crystal, space group, case, functional, lowest of the three local vibrational mode energies of Cl (host atoms fixed) [meV], "Cl vibrational energy ħω (middle of three modes, frozen host lattice) [meV]", energy of the highest of the three local vibrational modes of Cl in a frozen host lattice [meV]
ZrB2, P6/mmm, "Cl trapped at a vacancy of Zr, Cl next to 4 B and 2 Zr", r²SCAN, 33, 34, 39